Crystal; Space group; Case; Theory; Remark; Net spin moment of the cell [μB]; Largest spin moment on one atom [μB]
potassium dithioferrate; C2/c, no. 15; Sb_S defect, 1 in 16; PBEsol; doubtful; 0.000; 2.682
potassium hexafluoroplatinate(IV); P-3m1, no. 164; O_F defect, 8.33% O; PBE; -; 1; 0.692